Crystal  Space group  Functional  Remark  Result
LuPt2Al  Fm-3m  DFT (PBEsol)  doubtful: the cell is unstable against strain in DFT  elastic constant C11 172.8 GPa; elastic constant C12 155.1 GPa; elastic constant C44 -6.52 GPa
CSe2  P42/mnm  MACE-MPA-0+D3(BJ) (machine-learned potential)  -  elastic constant C11 9.77 GPa; elastic constant C12 10.34 GPa; elastic constant C13 13.76 GPa; elastic constant C33 18.77 GPa; elastic constant C44 4.12 GPa
ZrRh4Ga3  R-3m  PET-MAD-S 1.6 (machine-learned potential)  -  elastic constant C11 230.0 GPa; elastic constant C12 181.0 GPa; elastic constant C13 141.6 GPa; elastic constant C33 267.9 GPa; elastic constant C44 24.70 GPa
PtHf8  I4/mmm, #139  SevenNet-l3i5 (machine-learned potential)  -  elastic constant C11 109.4 GPa; elastic constant C12 112.7 GPa; elastic constant C13 109.8 GPa; elastic constant C33 127.7 GPa; elastic constant C44 29.90 GPa